ordered InTe0.75Se0.25 (space group Pmn21) | r²SCAN+rVV10 | bandgap pressure coefficient αP -1120 meV/GPa | theoretical change in band gap per unit volumetric strain 9.41 eV | theoretical rate of change of the minimum vertical gap with the natural logarithm of volume 10.4 eV | incompressibility K 8.4 GPa
Cd2SnAs4 (space group Pnma) | r²SCAN+rVV10 | bandgap pressure coefficient αP 35.2 meV/GPa | theoretical change in band gap per unit volumetric strain -1.69 eV | theoretical rate of change of the minimum vertical gap with the natural logarithm of volume -1.98 eV | incompressibility K 48.1 GPa